crystal; space group; system; method; calculated band gap [eV]
cubic perovskite CaCsCl3; -; cell and ions relaxed in r2SCAN+rVV10; HLE17; 6.34
Ca2ZnSi2O7; P-421m; -; HSE06; 5.89